DFT results

LAK on r²SCAN geometries gives an O atom (bonded to 1 In, 1 Ga and 1 Zn; 3.97 Å from the defect) at an O vacancy holding one H (charge -1; as H on metal; the missing O was bonded to 2 In and 1 Zn; nearest metals In at 1.8 Å, In at 1.8 Å, Zn at 2.0 Å, Ga at 3.0 Å and Ga at 3.4 Å) in amorphous InGaZnO4 (cooled at 3 K/ps) (remark: such values missed their lab check; a learned potential made the glass; metals trap two of the electrons, and in HSE06 such forms are almost never as stable as charge +1) a ¹⁷O C_Q of 4.47 MHz.